DFT results

Calculations on the gas-phase dissociation NiFCl⁻ → NiCl + F⁻ with ωB97M-V//ωB97X-D3(BJ) (remark: not checked against measurements; an electronic state is unsure) yield a dissociation energy at 0 K of 3.87 eV.
Calculations on the reaction Si-O + H2 → Si-H + H-O of one molecule with one Si-O bond in organosilicate glass (SiCOH) with one methyl group to each Si (modelled as Si22C22O33H66) (at one 1.64 Å bond picked for a low transition state, with the attacked Si bonded to 2 O and 2 C, and the leaving O to 2 Si at an angle of 137° to the bond) with r2SCAN+rVV10 (remark: this method missed its lab check on reaction energies; the glass is a bond-switching model) yield a free energy of reaction (each gas at 1 bar, 25 °C) of 1.88 eV, a free energy of reaction (each gas at 1 bar, 400 °C) of 2.36 eV and a free energy of reaction (each gas at 1 bar, 900 °C) of 2.98 eV.
With rev-vdW-DF2, we obtain for Rh–ligand bond breaking in Rh(CH3NC(CH3)NCH2)(CO)2* to produce Rh(CO)2* + CH3NC(CH3)NCH2* on the Al/Rh-terminated RhAl(110) slab a Rh-N distance in the transition state (breaking bond) of 2.48 Å, a magnitude of the transition state's imaginary frequency (rigid slab) of 65 cm-1, a net Bader charge on the adsorbate in the transition state of -1.94 e and a zero-point correction to the forward barrier of -0.02 eV.
Calculations on interstitial H at the coincidence interface of B20 CoSi(001) with Ru(0001) (one solute atom per 0.96 nm², with Ru strained 2.5% and -1.4% to fit a 5:15 surface-cell match at 11.6° rotation) with DFT (r2SCAN) (remark: not checked against measurements; an idealized interface, with no sites tried inside the Ru; the host has moments that may be an artifact; the interface was relaxed in a higher electronic state) yield a segregation energy from an interstitial site in bulk CoSi (negative if bound) (most stable site) of -0.75 eV.
Calculations on diffusion of the interstitial O in bulk θ-CuAl2 with DFT (PBEsol) (remark: not checked against measurements) yield a migration barrier of 1.18 eV.
With DFT (PBEsol), we obtain for the bcc Mo(001) / 15.1 O atoms per nm² / bcc Mo(001) junction (listed from the bottom up, close-packed rows parallel) (remark: the same calculation in r2SCAN missed its lab check; an idealized interface; a lower structure may exist) a work of separation (at the weakest cut) of 2.64 J/m².
Calculations on the vacancy-Sn pair (Vac_O–Sn_Si) in low quartz (silica) (charge +1, spin 1/2, about C1 symmetry, nucleus: O with 1 Si at 1.60 Å and 1 Sn at 1.95 Å, 1.95 Å from the atom with the most spin) with hybrid DFT (HSE06) (remark: this charge is never the stable one) yield a net p spin on the atom (in its PAW sphere) of 0.106 electrons.
With ωB97X-D3(BJ), we obtain for gaseous WHCl (name: chlorohydridotungsten) a Hirshfeld charge on the W atom of 0.32 e, a Hirshfeld charge on the H atom of -0.12 e, a Hirshfeld charge on the Cl atom of -0.19 e, a Hirshfeld spin population on the W atom of 3.83, a Hirshfeld spin population on the H atom of 0.03 and a Hirshfeld spin population on the Cl atom of 0.13.